WTaSi2 [P-6m2] by PW91 → density of states within about 0.2 eV of the Fermi level 0.508 states/eV per atom, mean Fermi velocity 4.578 10⁵ m/s
In5AlP3As3 [#156], under +1.8% shear between [11-20] and [1-100] by DFT (PBEsol) → mean distance to the nearest neighbour 2.534 Å, shortest distance from P to its first shell of neighbours 2.539 Å, longest distance from P to its first shell of neighbours 2.561 Å